{"compound": "NbN", "space_group": "P-6m2", "system": "vacancy-mediated migration of Ga, on the Nb sublattice, in a pair with one Nb vacancy", "method": "DFT-r2SCAN", "remark": "not checked against measurements; activation energies built on it missed their lab check", "migration energy in the (001) plane [eV]": 2.59, "upper bound on the migration barrier for three-dimensional diffusion [eV]": 3.52, "highest transition-state energy among the impurity hops, referenced to the ground-state impurity–vacancy complex [eV]": 0.52}
{"compound": "Ge(111) with a monolayer of H (one on each outermost Ge atom)", "system": "etch step (*Ge)Si(OH)3 + HF(g) → *GeH + SiF(OH)3(g) (HF breaking the last Si-Ge back bond), in-plane cell area of 1.25 nm²", "method": "transition-state theory on rev-vdW-DF2//r²SCAN+rVV10", "remark": "r2SCAN+rVV10 missed its lab check on barriers", "decadic logarithm of the barrier-crossing frequency per vacant site in s⁻¹ from the gas at 1 Torr and 25 °C": -13.9, "decadic logarithm of the barrier-crossing frequency per vacant site in s⁻¹ from the gas at 1 Torr and 250 °C": -7.2, "decadic logarithm of the barrier-crossing frequency per vacant site in s⁻¹ from the gas at 1 Torr and 600 °C": -3.5, "log10(k/s⁻¹) for barrier crossing from the adsorbed state at 25 °C": -10.9, "log10(k/s⁻¹) for barrier crossing from the adsorbed state at 250 °C": -1.0, "log10(k/s⁻¹) for barrier crossing from the adsorbed state at 600 °C": 4.2}
{"compound": "hydroxylated rutile SnO2(110), with 4.7 terminal OH and 4.7 bridging OH per nm²", "system": "ordered monolayer of the silanetriol C10H7F17O3Si (O-H* + R-Si(OH)3 → O-Si(OH)2R* + H2O, R = 1H,1H,2H,2H-perfluorodecyl)", "method": "r²SCAN+rVV10 on rev-vdW-DF2 geometries", "remark": "this kind of calculation missed its lab check; sensitive to the slab's thickness; the silanes aren't cross-linked", "energetically most favourable coverage on a per-molecule basis, of 2.33 and 3.11 [molecules/nm²]": 2.33}
{"compound": "hydroxylated hexagonal La2O3(0001), with 10.0 OH per nm²", "system": "surface O atom (bonded to 3 La, and to Zr of the adsorbate; 0.1 Å below the adsorbate-free surface's top heavy atom) beside the adsorbed product of the step O-H* + O-Zr(C5H5)(NMe2)2* → (O)2Zr(C5H5)(NMe2)* + HNMe2 (earlier: ZrCp(NMe2)3 binds at O-H and loses NMe2 as HNMe2), coverage 0.83 per nm²", "method": "HSE06 ΔSCF on r²SCAN+rVV10 geometries", "remark": "its lab check passed, but had no case like this; one of several forms of this termination; the surface is metastable, as it has a lower form; the substrate's O line converged slowly; the product may have lower forms; a little less sure, as it converged slowly", "XPS chemical shift of O 1s from the substrate component [eV]": 0.55}
{"compound": "AuAl2", "space_group": "Fm-3m", "system": "free-standing 0.48 nm diameter [100] nanowire, 6 atoms per repeat, as Al4Au2", "method": "DFT-r2SCAN", "fraction of bulk bonds broken in the ideal cut (bond cutoff 3.12 Å) [%]": 50, "undercoordinated atom fraction (as cut, before relaxation) [%]": 100}
{"compound": "CHC* → CH* + C* on N-precovered Ir(111) (5.8 N/nm²)", "system": "A = 1.03 nm²", "method": "rev-vdW-DF2", "remark": "this method missed its lab check on clean surfaces' barriers; the clean surface's value is doubtful", "ΔE_a,app (covered − clean), with gas-phase reference states [eV]": 1.63}
{"compound": "Si vacancy with added 3 H near the interface of SiO2 on 4H-SiC(11-20)", "system": "2.3 Å on the 4H-SiC side of interface 1", "method": "HISS", "remark": "one site in one model; one charge is only metastable; the same calculation in HSE06 missed its lab check", "defect level (+1/0) above E_V of 4H-SiC [eV]": -0.08}
{"compound": "Si", "space_group": "Fd-3m", "system": "Pd on Si's site at the 90° Shockley partial, Burgers vector 1/6⟨112⟩, line along ⟨110⟩, glide plane (111), core structure: glide set, with the double-period reconstruction, one defect per 15.4 Å of line", "method": "DFT-r2SCAN", "remark": "this method missed its lab check", "defect–dislocation interaction energy, attraction counted as positive, Fermi energy 0.07 eV above the valence band edge [eV]": 1.02, "defect–dislocation interaction energy, attraction counted as positive, Fermi energy 0.59 eV above the valence band edge [eV]": 1.19}
{"compound": "the aqueous half-reaction [WO2F2(OH)2]²⁻ + e⁻ ⇌ [WO2F2(OH)2]³⁻", "method": "PBE0-D3(BJ)/SMD//B3LYP-D4 with 12 explicit outer waters", "remark": "the method's mean absolute error on like measurements is 0.19 V; a structure keeps a stray imaginary mode", "standard potential E° vs. SHE [V]": -1.49}
{"compound": "monoclinic Ga2O3", "system": "Sb replacing Ga, Ga site with 6 O ligands, mean bond length 2.00 Å, net spin moment 0 μB when the charge is +2 and 1 μB when it is +1", "method": "DFT-HSE06", "remark": "one charge is never the lowest (negative U); the host also self-traps holes; from an extrapolated curve; such barriers missed their lab check, and real ones can be far lower", "Marcus-theory energy barrier to hole capture, initial charge +1 [eV]": 1.46}
{"compound": "Nb2N", "space_group": "P-31m", "system": "O trapped at a vacancy of Nb, O next to 5 Nb and 2 N", "method": "DFT-r2SCAN", "remark": "not checked against measurements", "ZPE-uncorrected E_bind(O_i–vacancy) with attraction taken as positive [eV]": 1.18, "E_b of interstitial O to the vacancy (with ZPE, E_b > 0 for attraction) [eV]": 1.17}
{"compound": "2H-MoS2", "space_group": "P63/mmc", "system": "Co on Mo's site", "method": "DD-RSH-CAM", "remark": "less sure for a partly filled d or f shell; this method missed its lab check", "(-1/-2) defect level below the bottom of the conduction band [eV]": 0.49}
{"compound": "the reaction CH3OH* → CH2OH* + H* on Ru(0001) precovered with 5.9 O per nm²", "system": "1.02 nm² cell", "method": "harmonic transition-state theory on rev-vdW-DF2", "remark": "this method missed its lab check on clean surfaces' barriers; the barrier may be too high, as the path starts above the reactants' lowest state; any barrier to entering the layer is left out", "log10 of the reactive sticking coefficient at 300 °C, neglecting site blocking by the layer": -3.7}
{"compound": "a-HfO2 functionalized with OH at 6.7 groups/nm²", "system": "Si atom (bonded to 3 H and Cl, and to O of the surface) of intact adsorbed SiH3Cl, at a coverage of 0.84/nm²", "method": "HSE06 ΔSCF on r²SCAN+rVV10 geometries", "remark": "its lab check passed, but had no case like this; one small patch, and a learned potential made the glass; at best metastable, as a reacted form is lower", "Si 2p3/2 BE (vs. E_vac of the adsorbate-free surface, one-point calibration to experiment) [eV]": 105.79}
{"compound": "a-InGaZnO (In:Ga:Zn = 4:2:3)", "system": "O atom (neighbours Ga at 1.90 Å (which has 4 O), Zn at 1.95 Å (4 O), In at 2.13 Å (4 O); 2.39 Å from the defect) at an O vacancy with one H 3.1 Å away (charge 0; as H on metal; the missing O was bonded to 1 In, 1 Ga and 2 Zn; the metals nearest to the vacant site are Zn at 1.9 Å, In at 2.2 Å, In at 2.4 Å, Ga at 2.7 Å and Ga at 3.4 Å)", "method": "DFT-r2SCAN", "remark": "not checked against measurements; a learned potential made the glass; it may ionize in a larger cell; this form is never the stable one in HSE06", "isotropic ¹⁷O hyperfine constant a_iso [MHz]": -39.9, "principal ¹⁷O HFCC (smallest in magnitude) [MHz]": -31.9, "¹⁷O hyperfine tensor eigenvalue of second-largest magnitude [MHz]": -32.0, "largest-magnitude principal component of the oxygen-17 hyperfine interaction [MHz]": -55.9}
{"compound": "α-Al2O3 (0001) (hydroxylated, bridging OH: 15.3 nm⁻²)", "system": "Nb atom (bonded to 5 O, and to O of the surface) of intact adsorbed Nb(OEt)5, at a coverage of 0.73/nm²", "method": "r²SCAN on r²SCAN+rVV10 geometries", "remark": "less sure, as electrons probably drifted into a level that the hole pulls down", "Bader charge of Nb with the core hole (hole charge included) [e]": 2.64, "Bader electrons gained by the adsorbate upon core-hole creation (overestimates the charge transfer)": 0.22}
{"compound": "neutral Si–N bond hydrolysis in Si(OH)3–N(CH3)SiH3 (SiCN cluster model) in water", "system": "in neat water with 3 additional explicit waters, associative route", "method": "LC-ωPBE-D3(BJ)/SMD//B3LYP-D4", "remark": "this method missed its lab check; the change with temperature is unreliable; ωB97M-V's Si-N barriers are far below those from measured etch rates", "log10 of the Eyring rate constant per bond (s⁻¹) in pure water at 80 °C": -0.5, "log10 of the Eyring rate constant per bond (s⁻¹) in pure water at 160 °C": 0.5}
{"compound": "5-atom cobalt cluster on the α-cristobalite SiO2(101) surface functionalized with 4.9 NH2 groups per nm²", "system": "lowest total energy among the structures sampled, no cluster-surface reaction", "method": "DFT-PBEsol", "remark": "the same calculation in r2SCAN+rVV10 missed its lab check; may include a change of the surface itself; rests on an intact structure that is metastable against reacting with the surface; the surface is metastable, as it has a lower form", "reaction energy for cluster(N) → cluster(N−1) + isolated adatom, all adsorbed [eV]": 1.50, "energy required to break up into separate 3- and 2-atom clusters on the surface [eV]": 2.82}
{"compound": "clean Si(001)-2×1, strained by +3.0% in its plane", "system": "neutral C atom on Si's site, simulation cell of area 2.51 nm²", "method": "r²SCAN+rVV10", "remark": "a bare dimer is flat rather than buckled in some state; on this stretched face a flat dimer may be lower", "change in the cell's outward dipole (with C in the sixth atomic layer, from the slab with C in the ninth atomic layer) [e Å]": -0.01}
{"compound": "6-layer WSe2 stacked as AbA BcB CaC AbA CaC BcB (anion sites upper case, cation sites lower case)", "system": "stacking listed bottom to top, anions in uppercase", "method": "rev-vdW-DF2", "remark": "not checked against measurements; sensitive to the choice of valence shells", "interlayer binding energy E_b per interface [meV Å⁻²]": 22.50}
{"compound": "atomic Cl on CH3-precovered (5.2 nm⁻²) Ni/Si-terminated NiSi(111)", "system": "A = 1.16 nm²", "method": "rev-vdW-DF2", "d_min(Cl–Si), adsorbate Cl to surface Si [Å]": 2.35, "d_min(Cl–Ni), adsorbate Cl to surface Ni [Å]": 2.41}
{"compound": "C", "space_group": "Fd-3m", "system": "complex formed by a substitutional Mg impurity and a substitutional Be impurity, charge +1, spin 1/2, about Cs symmetry, nucleus: C with 4 C at 1.53 to 1.55 Å, 2.37 Å from the atom with the most spin, mean of 2 alike", "method": "DFT-HSE06", "A_iso(¹³C) [MHz]": 21.7, "dipolar part of the ¹³C hyperfine interaction, (A∥ − A_iso)/2 [MHz]": 4.73, "spin density integrated over the atom's Voronoi cell [electrons]": 0.034, "N_s↑ − N_s↓ in the atom's PAW sphere [electrons]": 0.004, "spin-up minus spin-down p occupation in the atom's PAW sphere [electrons]": 0.024}
{"compound": "Pd2Si", "space_group": "P-62m", "system": "Ca replacing Si, most stable of the symmetry-inequivalent sites", "method": "optB86b-vdW on r²SCAN geometries", "remark": "not checked against measurements", "dissolution energy of Ca with elemental bulk Ca and Si as reference states [eV]": 0.83}
{"compound": "bare Re(0001)", "system": "etch step CHF3(g) → CHF2 (on 3 Re) + F (on 1 Re) (CHF3 breaking its C-F bond), 1.05 nm² cell", "method": "r²SCAN+rVV10", "r(F-C) at the TS, bond broken [Å]": 2.23, "lower bound for the TS imaginary mode (magnitude) [1/cm]": 225}
{"compound": "TS1 for NH3-assisted Si–N hydrolysis of Si(NH2)F2-NHSiH3 (Si3N4 cluster model) in water", "system": "3 further explicit waters, etchant at 1 mol/L, associative path; at this point: Si-O forms and H transfer", "method": "ωB97M-V/SMD//B3LYP-D4", "WBI(Si–N_leaving)": 0.81, "charge of the central Si in Knizia's intrinsic atomic orbital scheme [e]": 1.94, "q_IAO(leaving N) [e]": -1.20, "Wiberg bond index of the forming Si–O bond": 0.08}
{"compound": "atomic H on the TiN(100) surface", "system": "hydrogen in the energetically favored site, area density 1.4 nm⁻²", "method": "rev-vdW-DF2", "remark": "run without spin, though it may be magnetic", "largest shift in a host atom's position [Å]": 0.22, "energy penalty for host lattice deformation [eV]": 0.40}
{"compound": "ZnS", "space_group": "F-43m", "system": "N substituting for S at an undissociated screw dislocation, Burgers vector 1/2⟨110⟩, line along ⟨110⟩, core structure: shuffle set, in the middle of a six-membered ring, one defect per 15.2 Å of line", "method": "DFT-r2SCAN", "remark": "this method missed its lab check in Si", "defect–dislocation interaction energy, attraction counted as positive, Fermi energy 0.12 eV above the valence band edge [eV]": 0.51, "defect–dislocation interaction energy, attraction counted as positive, Fermi energy 2.52 eV above the valence band edge [eV]": 0.25}
{"compound": "free-standing wz-ZnO(0001) (bulk space group P6_3mc, thickness of 6 cation layers)", "system": "2 by 2 cell, the positive face taking up 4 Cl⁻ and the negative face the same number of H⁺ for every 36 Å²", "method": "r²SCAN+rVV10", "remark": "not checked against measurements; some molecules are loosely bound and turn easily; sensitive to the arrangement of H", "vacuum level step across the film (positive-polarization side minus negative-polarization side) [eV]": 3.14}
{"compound": "solid Fe(C13H21)(P5) (C13H21 has SMILES CC(C)(C)c1cc[c-](C(C)(C)C)c1)", "system": "molecular crystal, space group Pca21, 4 formula units per primitive cell, an ordered model of a disordered crystal", "method": "rev-vdW-DF2", "mean Fe-P bond length [Å]": 2.371, "mean Fe-C bond length [Å]": 2.093, "closest intermolecular P···P contact [Å]": 3.60, "closest intermolecular P···H contact [Å]": 2.94, "closest intermolecular C···H contact [Å]": 2.86}
{"compound": "Ba,Mo:HfO2, orthorhombic Pbcn, 6.25% Ba + 6.25% Mo on cation sites", "system": "unstressed, disorder represented by a single Hf28Ba2Mo2O64 quasirandom cell", "method": "r²SCAN+rVV10", "effective CN of Ba": 6.9, "average bond length of Ba [Å]": 2.545, "effective CN of Hf": 5.7, "average bond length of Hf [Å]": 2.086, "effective CN of Mo": 5.1, "average bond length of Mo [Å]": 1.885}
{"compound": "rutile GeO2", "space_group": "P42/mnm", "system": "Ga on Ge's site, charge 0, spin 1/2, about Cs symmetry, nucleus: O with 3 Ge at 1.86 to 1.92 Å, 2.66 Å from the atom with the most spin, mean of 2 alike", "method": "DFT-HSE06", "isotropic ¹⁷O HFCC [MHz]": -1.54, "¹⁷O dipolar hyperfine coupling T (A∥ = a_iso + 2T) [MHz]": -3.95, "¹⁷O C_Q [MHz]": 7.58, "η_Q": 0.10, "spin density integrated over the atom's Voronoi cell [electrons]": 0.018, "spin-up minus spin-down p occupation in the atom's PAW sphere [electrons]": 0.017}
{"compound": "Ga vacancy decorated with 3 H near the a-SiO2/a-InGaZnO4 heterointerface", "system": "z = 2.6 Å into amorphous InGaZnO4, with z = 0 at interface 1", "method": "DFT-HSE06", "remark": "one site in one model", "total spin magnetisation in charge state +2 [μB]": 0.00}